First-principles data

Task: estimate the hybrid DFT (HSE06) result for a (010) film of CoPt3Ni3 (thickness ≈ 7 Å, indices referred to the ordered cell, Au substituted for the outermost Pt).
Answer: density of states within about 0.2 eV of the Fermi energy 0.310 states/eV per atom, spin polarisation in the vicinity of the Fermi level -6.73 % and maximum local spin moment 2.394 μ_B

Task: estimate the r2SCAN+SOC result for the Pt2Cu3 (001) surface in P42/m (7.6 Å thick film).
Answer: density of states within about 0.2 eV of the Fermi energy 0.677 states/eV per atom

Task: estimate the DFT (r2SCAN) result for the (010) surface of CaZr5N6 in C2/m (4.9 Å film) (remark: doubtful).
Answer: density of states within about 0.2 eV of the Fermi energy 0.349 states/eV per atom

Q: What does DFT (PBEsol) give for the α-Nb2C (010) surface in Pnma (4.6 Å thick film)?
A: The density of states within about 0.2 eV of the Fermi energy is 0.598 states/eV per atom.

Q: What does hybrid DFT (HSE06) give for the Pd4Cu3In2 (010) surface in C2/m (8.1 Å thick film)?
A: The density of states within about 0.2 eV of the Fermi energy is 0.291 states/eV per atom.

Task: estimate the DFT (PBEsol) result for CaMnFeSi2 in I-4m2.
Answer: density of states within about 0.2 eV of the Fermi energy 0.641 states/eV per atom, spin polarisation in the vicinity of the Fermi level -31.23 % and maximum local spin moment 1.953 μ_B

Task: estimate the rev-vdW-DF2 result for Sc6RhAs2 in P-62m.
Answer: density of states within about 0.2 eV of the Fermi energy 1.370 states/eV per atom

Task: estimate the WC result for MoAl in P4/nmm.
Answer: density of states within about 0.2 eV of the Fermi energy 0.476 states/eV per atom and ⟨vF⟩ 4.277 10⁵ m/s

Q: What does DFT (r2SCAN) give for a (001) film of Cr2Rh5 (approximately 10 Å in thickness, {11-23}-oriented in the parent hexagonal frame, gold in place of the outermost rhodium) (remark: doubtful)?
A: The density of states within about 0.2 eV of the Fermi energy is 1.040 states/eV per atom, the spin polarisation in the vicinity of the Fermi level is 38.94 % and the maximum local spin moment is 3.636 μ_B.

Q: What does DFT (PBEsol) give for the (100) surface of ZrTaRu in I4mm (11.1 Å film)?
A: The density of states within about 0.2 eV of the Fermi energy is 0.748 states/eV per atom.

Task: estimate the DFT (LDA) result for the ScAlGe (100) surface in P4/nmm (3.9 Å thick film).
Answer: density of states within about 0.2 eV of the Fermi energy 0.840 states/eV per atom

Task: estimate the BEEF-vdW result for the ZrNi2Cu (100) surface in I4/mmm (5.7 Å thick film).
Answer: density of states within about 0.2 eV of the Fermi energy 0.976 states/eV per atom

Q: What does GAM give for the WMoGeSi3 (010) surface in Cmcm (4.0 Å thick film)?
A: The density of states within about 0.2 eV of the Fermi energy is 0.972 states/eV per atom.

Task: estimate the SOGGA result for the TiMnAl2 (110) surface in P4/mmm (7.8 Å thick film).
Answer: density of states within about 0.2 eV of the Fermi energy 0.972 states/eV per atom, spin polarisation in the vicinity of the Fermi level -19.27 % and maximum local spin moment 3.335 μ_B

Q: What does DFT (LDA) give for the U2Co2In (100) surface in P4/mbm (14.6 Å thick film)?
A: The density of states within about 0.2 eV of the Fermi energy is 1.770 states/eV per atom, the spin polarisation in the vicinity of the Fermi level is 20.73 % and the maximum local spin moment is 1.569 μ_B.

Q: What does DFT (PBEsol) give for the (001) surface of Hf6MnZn5 in Immm (20.5 Å film)?
A: The density of states within about 0.2 eV of the Fermi energy is 0.642 states/eV per atom.